DFT results

Task: estimate the DFT-r2SCAN result for thortveitite-type Sc$_2$Ge$_2$O$_7$.
Answer: bulk modulus 155 GPa

Task: estimate the DFT-PBEsol result for the (01-18) surface of Zr3B4N (R-3m).
Answer: work function Φ 3.78 eV

Task: estimate the HSE06+D3 result for monoclinic GaSbCl$_6$ (P2$_1$/c, #14).
Answer: formation enthalpy -1.16 eV per atom

Q: What does DFT-r2SCAN give for tetragonal Ta$_4$Pd$_5$Sn$_5$ (I$\bar{4}$, #82)?
A: The magnetic moment is 0.00 μ_B/atom.

Q: What does r2SCAN+rVV10 give for the (20$\bar{1}$) surface of monoclinic InV$_3$O$_9$ (C2/m, #12)?
A: The surface energy σ is 0.88 J m-2.

Task: estimate the HSE06 with spin-orbit coupling where it matters, at 300 K result for Li2TiO2 (R3m).
Answer: hole density-of-states effective mass (HSE06) 3.41 m0

Q: What does r2SCAN, from the optical spectrum give for Li19Cu2Zn3Si8 (P-4)?
A: The Drude plasma frequency is 4.56 eV.

Q: What does DFT-r2SCAN give for hexagonal KNbO$_2$ (P6$_3$/mmc, #194)?
A: The V/N is 12.6 Å3/atom.

Task: estimate the r2SCAN+rVV10, without spin-orbit coupling, averaged at 300 K, over all directions result for AlSi4C4N (R3m).
Answer: average hole effective mass 1.28 m0

Q: What does Boltzmann equation in r2SCAN+rVV10 give for monoclinic Cs$_2$BiSb (P2$_1$/c, #14) (temperature: 300)?
A: The κ$_l$,avg (300 K, phonon BTE, r2SCAN) is 0.30 W m⁻¹ K⁻¹, the smallest eigenvalue of the κ$_L$ tensor at room temperature (r2SCAN-BTE) is 0.20 W m⁻¹ K⁻¹, the highest-to-lowest directional ratio of lattice thermal conductivity κ$_l$ at room temperature obtained by solving the BTE with r2SCAN force constants is 2.11, the mean relative phonon linewidth at room temperature (dispersion-corrected r2SCAN) is 4.0 % and the off-diagonal share of the phonon thermal conductivity at room temperature (r2SCAN including dispersion interactions) is 29 %.

Task: estimate the DFT-PBEsol result for tetragonal AgBeAuSiTe$_4$ (I$\bar{4}$, #82) (temperature: 300).
Answer: c-axis lattice thermal conductivity at room temperature (BTE, PBEsol) 0.81 W m⁻¹ K⁻¹

Task: estimate the Boltzmann equation in r2SCAN+U result for orthorhombic KPb$_2$MgZnV$_3$O$_{12}$ (Ibca, #73).
Answer: r2SCAN+U coherence fraction κ$_C$/(κ$_P$ + κ$_C$) at room temperature 70 %, κ$_L$,max/κ$_L$,min at room temperature from the r²SCAN+U phonon BTE 1.12, lowest directional κ$_L$ at room temperature (r2SCAN+U, phonon BTE) 0.91 W m⁻¹ K⁻¹, average frequency-normalised phonon broadening at room temperature at the r2SCAN+U level 5.9 % and orientation-averaged phonon thermal conductivity at room temperature from r²SCAN+U Boltzmann transport calculations 0.97 W m⁻¹ K⁻¹

Q: What does r2SCAN+U give for Cu3AsO3 (R3c) (no spin)?
A: The bulk modulus is 19 GPa.

Q: What does DFT-r2SCAN give for orthorhombic Mo$_3$Al$_2$Si$_4$ (C222, #21)?
A: The formation enthalpy is -0.43 eV per atom.

Q: What does anisotropic Eliashberg theory in r2SCAN give for trigonal Mg$_6$B$_2$N (P$\bar{3}$m1, #164) (spin-orbit: if heavy)?
A: The anisotropic Eliashberg T$_c$ (r2SCAN, with any spin-orbit correction) is 13.5 K.

Q: What does DFT-r2SCAN give for rhombohedral V$_2$IrC (R$\bar{3}$m, #166)?
A: The shear modulus is 143 GPa and the modulus of elasticity is 368 GPa.

Task: estimate the DFT-r2SCAN result for trigonal Ho$_2$CuGe$_3$ (P3m1, #156) (remark: 4f moments left out).
Answer: magnetic moment 0.00 μ_B/atom

Q: What does r2SCAN+rVV10 give for orthorhombic BrI2Li2Rb (#44)?
A: The shear modulus is 5 GPa and the modulus of elasticity is 14 GPa.

Q: What does r2SCAN with the coupling to phonons give for rhombohedral Ti$_3$Nb$_2$C$_3$N$_2$ (R$\bar{3}$m, #166) (spin-orbit: if heavy)?
A: The γ (r2SCAN, with SOC correction if any) is 14.84 mJ/(mol K²).

Task: estimate the r2SCAN+rVV10 result for monoclinic Be$_3$Al$_2$GeSe$_4$ (C2, #5).
Answer: formation enthalpy -0.64 eV per atom

Q: What does r2SCAN+rVV10 give for PbHfS3 (Pnma)?
A: The formation enthalpy is -1.33 eV per atom.

Q: What does DFT-r2SCAN give for the (116) facet of Ni2P2Sm (#139) (no spin)?
A: The work function Φ is 3.68 eV.

Q: What does DFT-r2SCAN give for tetragonal BeAl$_2$SiN$_4$ (I$\bar{4}$2m, #121) (temperature: 300, grain: 20)?
A: The lattice contribution to the thermal conductivity at room temperature, maximized over direction (Boltzmann equation, r2SCAN functional) is 118.95 W m⁻¹ K⁻¹, the isotropic average of the lattice thermal conductivity tensor at room temperature without isotopic disorder (phonon Boltzmann equation, r2SCAN meta-GGA) is 108.50 W m⁻¹ K⁻¹, the four-phonon scattering rate of heat-carrying phonons normalized to their total rate at room temperature (Boltzmann equation, r2SCAN functional) is 2.0 %, the Λ$_{50}$ at room temperature (phonon BTE, r2SCAN) is 125.4 nm, the κ$_{ph}$,a (300 K, r2SCAN BTE) is 101.61 W m⁻¹ K⁻¹ and the κ$_{ph}$(300 K) parallel to b from the Peierls–Boltzmann equation at the r²SCAN level is 101.61 W m⁻¹ K⁻¹.

Task: estimate the DFT-HSE06 result for trigonal CaHfTeO$_6$ (P312, #149).
Answer: computed E$_g$ (direct) 4.89 eV

Q: What does DFT-r2SCAN give for rhombohedral CaAuTiNbO$_6$ (R3, #146)?
A: The computed energy band gap is 1.71 eV.

Q: What does DFT-r2SCAN give for Sc20Zr7N26 (Fm-3m)?
A: The shear modulus is 161 GPa and the modulus of elasticity is 387 GPa.

Q: What does DFT-r2SCAN give for laurite (RuS$_2$)?
A: The bulk modulus is 183 GPa.

Task: estimate the AMSET without the carriers' screening of phonons (r2SCAN's bands fitted to HSE06's, with spin-orbit coupling) result for stannite Cu$_2$HgSiTe$_4$ (I$\bar{4}$2m, #121) (temperature: 300, bands: hse06, carriers: holes, doping: 19).
Answer: AMSET-predicted Seebeck coefficient α at n$_h$ = 10¹⁹ cm⁻³ and T = 300 K 254 μV K⁻¹, maximum p-type power factor at room temperature from AMSET 14.8 μW/(cm K²), (S²σ)_max for hole doping along the highest-PF axis (AMSET, T = 300 K) 14.9 μW/(cm K²), thermoelectric power factor (PF) anisotropy ratio, best/worst axis, with hole doping optimized for the best axis (AMSET, T = 300 K) 1.0 and dimensionless figure of merit at room temperature, optimized over hole concentration, for an assumed phonon thermal conductivity 0.34

Q: What does HSE06, with a shift set by hand give for rhombohedral NaSiB$_3$ (R$\bar{3}$m, #166) (wavelength: 355, thickness: 2000, diameter: 50, bias: 3, gap: HSE06, bands: semilocal, shift: -0.2) (remark: with an input set by hand)?
A: The computed bandgap of the photodiode absorber is 3.20 eV.

Q: What does derived from AMSET without the carriers' screening of phonons (r2SCAN's bands fitted to HSE06's, with spin-orbit coupling), and from the phonons' Boltzmann equation (r2SCAN) give for MgSb2O4 (P42/mbc) (temperature: 300)?
A: The maximum p-type thermoelectric figure of merit at 900 K (κ$_L$ scaled from 300 K) is 0.32.

Task: estimate the DFT-PBEsol result for orthorhombic CaN$_4$ (Pnma, #62).
Answer: formation enthalpy -0.31 eV per atom

Q: What does DFT-r2SCAN give for the (10-10) surface of Rb2PtF6 (P-3m1)?
A: The surface energy σ is 0.25 J m-2.